Calculated properties

| crystal | symmetry | case | functional | remark | result |
|---|---|---|---|---|---|
| diamond cubic Si | Fd-3m | Cl on Si's site, charge +2, spin 1/2, about C2v symmetry, nucleus: Si with 3 Si at 2.31 to 2.32 Å, with the most spin, mean of 2 alike | PBEsol on HSE06 geometries | another electronic state than HSE06's | N↑ − N↓ in the atom's Voronoi cell 0.029 electrons |
| 3C-SiC | F-43m | F on C's site, 3C polytype, charge +2, spin 1/2, about C3v symmetry, nucleus: Si with 3 C at 1.81 to 1.82 Å, with the most spin, mean of 3 alike | r²SCAN on HSE06 geometries | probably depends on the cell's size | N↑ − N↓ in the atom's Voronoi cell 0.095 electrons |
| α-quartz SiO2 | - | substitutional lead impurity at the silicon site (Pb_Si), charge +1, spin 1/2, about C1 symmetry, nucleus: Si with 4 O at 1.60 to 1.64 Å, 3.79 Å from the atom with the most spin | r²SCAN on HSE06 geometries | HSE06, which gave the structure, may spread the hole too far | N↑ − N↓ in the atom's Voronoi cell -0.002 electrons |
| monoclinic HfO2 | P21/c | Mo on Hf's site, charge -3, spin 1/2, about C1 symmetry, nucleus: Hf with 7 O at 1.99 to 2.41 Å and 1 Mo at 2.74 Å, 2.74 Å from the atom with the most spin | HSE06 | this charge is never the stable one | N↑ − N↓ in the atom's Voronoi cell -0.077 electrons; site-projected net spin of s character (PAW sphere) -0.001 electrons; l = 1 component of the spin population in the atom's PAW sphere -0.001 electrons; integrated d spin density inside the atomic PAW sphere -0.065 electrons |